5-layer stack of BN in Ab Bc Ab Ca Ac stacking, sites lettered from the bottom, anions in capitals; rev-vdW-DF2 (remark: not checked against measurements; this method probably binds layers somewhat too strongly); per-interface interlayer cohesive energy: 21.28 meV/Å²
amorphous In-Zn oxide (In:Zn = 2:1), O atom (bonded to 4 In; 3.28 Å from the defect) at an O vacancy (charge +2; the missing O was bonded to 2 In and 1 Zn; nearest metals Zn at 1.5 Å, In at 2.1 Å, Zn at 2.7 Å, In at 2.9 Å and Zn at 3.1 Å); DFT-r2SCAN (remark: such values missed their lab check; a learned potential made the glass); nuclear quadrupole coupling constant C_Q of ¹⁷O: -1.95 MHz; asymmetry parameter η of the electric field gradient tensor: 0.23